Calculated properties

optB88-vdW//rev-vdW-DF2 predicts that the reaction MoO2(acac)2* → MoO2(CH3C(O)CHC(CH2)O)(acac)* + H* on Mo(321) precovered with 5.4 CO per nm² (1.67 nm² cell, acac: acetylacetonate) (remark: the same calculation in rev-vdW-DF2 missed its lab check on clean surfaces' barriers; the surface itself rearranges; the layer rearranges into a higher form than its reference, and a lower one may exist) has a forward barrier E$_{a}$,fwd, referenced to the adsorbed reactant of 0.98 eV and an energy of the activated complex relative to the reactant in the gas phase of -4.07 eV.
r2SCAN+rVV10//rev-vdW-DF2 gives the reaction RuO(EtCp)* → Ru(EtCp)* + O* on Ru(10-15) precovered with 11.8 O per nm² (1.35 nm² cell) (remark: the same calculation in rev-vdW-DF2 missed its lab check on clean surfaces' barriers; the layer rearranges into a higher form than its reference, and a lower one may exist; the search may have missed a lower arrangement of the layer) a forward barrier E$_{a}$,fwd, referenced to the adsorbed reactant of 1.04 eV.
r2SCAN+rVV10//rev-vdW-DF2 gives the reaction SiH$_{3}$N(CH$_{3}$)$_{2}$* → N(CH$_{3}$)$_{2}$* + SiH$_{3}$* on Si-terminated tetragonal MoSi$_{2}$(112) precovered with 14.5 F per nm² (1.24 nm² surface supercell) (remark: the same calculation in rev-vdW-DF2 missed its lab check on clean surfaces' barriers; the surface itself rearranges; the layer has a lower arrangement that the search missed; the barrier may be too high, as the path starts above the reactants' lowest state; the layer rearranges into a higher form than its reference, and a lower one may exist; may include a further rebuilding of the surface) a forward barrier E$_{a}$,fwd, referenced to the adsorbed reactant of 2.85 eV.
RPBE//rev-vdW-DF2 predicts that the reaction Rh(Me-amd)(CO)$_{2}$* → Rh(CH$_{3}$NC(CH$_{3}$)NCH$_{2}$)(CO)$_{2}$* + H* on Rh(111) precovered with 11.4 Al per nm² (1.57 nm² cell, Me-amd: N,N'-dimethylacetamidinate) (remark: the surface itself rearranges; the layer rearranges into a higher form than its reference, and a lower one may exist; an adsorbed state may be short-lived; it may split as it lands; the layer has a lower arrangement that the search missed; the search may have missed a lower arrangement of the layer) has a forward barrier E$_{a}$,fwd, referenced to the adsorbed reactant of 0.93 eV.
rev-vdW-DF2 predicts that the surface reaction CCF_ads → CF_ads + C$_{ads}$ over Ir(100) (remark: this method missed its lab check) has a forward barrier E$_{a}$,fwd, referenced to the adsorbed reactant of 0.99 eV.
RPBE//rev-vdW-DF2 predicts that the dissociation of Ni(cyclo[CCHCHCHCH])* into Ni* and cyclo[CCHCHCHCH]* on the Al-terminated NiAl(100) surface (remark: the saddle has no imaginary mode on a rigid slab) has a forward barrier E$_{a}$,fwd, referenced to the adsorbed reactant of 0.34 eV.
RPBE//rev-vdW-DF2 gives COOH* → CO$_{2}$* + H* on Al/Cu-terminated θ-CuAl$_{2}$(101) a forward barrier E$_{a}$,fwd, referenced to the adsorbed reactant of 0.96 eV.
rev-vdW-DF2 predicts that the dissociation of adsorbed Ni(CH$_{2}$CHCH$_{2}$)$_{2}$ into adsorbed Ni(CH$_{2}$CHCH$_{2}$)(CH$_{2}$CHCH) and H on N(CH$_{3}$)$_{2}$-precovered Ni/Si-terminated NiSi(111) (2.6 N(CH$_{3}$)$_{2}$/nm²) (1.16 nm² surface supercell) (remark: this method missed its lab check on clean surfaces' barriers; the layer rearranges into a higher form than its reference, and a lower one may exist) has a forward barrier E$_{a}$,fwd, referenced to the adsorbed reactant of 0.78 eV.
rev-vdW-DF2 gives the reaction Ru(chd)(CO)3* → Ru(CO)3* + chd* on Al-terminated RuAl(100) precovered with 1.2 chd per nm² (1.61 nm² cell, chd: 1,3-cyclohexadiene) (remark: this method missed its lab check on clean surfaces' barriers; a lower path may have been missed; DFT didn't follow the whole path) a forward barrier E$_{a}$,fwd, referenced to the adsorbed reactant of 0.66 eV.
rev-vdW-DF2 gives decomposition of adsorbed CHC to adsorbed CH and adsorbed atomic carbon on Al-terminated Ni$_{2}$Al$_{3}$(10$\bar{1}$1) (remark: this method missed its lab check) a forward barrier E$_{a}$,fwd, referenced to the adsorbed reactant of 1.37 eV.
r2SCAN+rVV10//rev-vdW-DF2 gives Hf(HF)(NH)F* → Hf(NH)F* + HF* on Hf/N-terminated HfN(100) (remark: the same calculation in rev-vdW-DF2 missed its lab check; freeing the products takes more than this barrier; a reactant or product has no intact minimum) a forward barrier E$_{a}$,fwd, referenced to the adsorbed reactant of 0.36 eV.